According to DFT (r2SCAN), grossite (CaAl₄O₇) has a centroid of the Ca-projected phonon DOS of 213 cm^-1, a centroid of the Al-projected phonon DOS of 479 cm^-1 and a centroid of the O-projected phonon DOS of 495 cm^-1.

At the DFT (r2SCAN) level, CoSbS in No. 198 shows a centroid of the Co-projected phonon DOS of 236 cm^-1, a centroid of the Sb-projected phonon DOS of 154 cm^-1 and a centroid of the S-projected phonon DOS of 289 cm^-1.

According to DFT (r2SCAN), GdMoO4Br in P-1 has a centroid of the Gd-projected phonon DOS of 121 cm^-1, a centroid of the Mo-projected phonon DOS of 298 cm^-1, a centroid of the O-projected phonon DOS of 426 cm^-1 and a centroid of the Br-projected phonon DOS of 99 cm^-1.

According to DFT (r2SCAN), LaCu₃O₄ in No. 223 has a ⟨ωph⟩ of 259 cm^-1, a Debye temperature from the first moment of the phonon density of states of 498 K, a largest phonon DOS gap of 0 cm^-1, a zero-point energy of 48.3 meV atom⁻¹ and a specific heat at constant volume at 298 K of 0.437 kJ/(kg K).

At the DFT (r2SCAN) level, Cs2GeF6 in Fm-3m shows a centroid of the Cs-projected phonon DOS of 61 cm^-1, a centroid of the Ge-projected phonon DOS of 306 cm^-1 and a centroid of the F-projected phonon DOS of 306 cm^-1.

According to DFT (r2SCAN), Sm₃GaO₆ in No. 36 has a centroid of the Sm-projected phonon DOS of 145 cm^-1, a centroid of the Ga-projected phonon DOS of 250 cm^-1 and a centroid of the O-projected phonon DOS of 413 cm^-1.

According to r²SCAN+U, Cs₂NaCoF₆ in No. 12 has a centroid of the Cs-projected phonon DOS of 67 cm^-1, a centroid of the Na-projected phonon DOS of 207 cm^-1, a centroid of the Co-projected phonon DOS of 278 cm^-1 and a centroid of the F-projected phonon DOS of 247 cm^-1.

According to r²SCAN+rVV10, Cs₂SiP₂ in No. 72 has a centroid of the Cs-projected phonon DOS of 58 cm^-1, a centroid of the Si-projected phonon DOS of 340 cm^-1 and a centroid of the P-projected phonon DOS of 242 cm^-1.